First-principles data

crystal & system & theory & largest Cl-Zr-Cl angle [degrees] \\
\hline
gaseous ZrCl4(CO)⁺ & doublet, cation of: carbonyltetrachlorozirconium & ωB97X-D3(BJ) & 123 \\
gaseous ZrCl4(AsH3)⁺ & doublet, cation of: (arsine)tetrachlorozirconium & ωB97X-D3(BJ) & 114 \\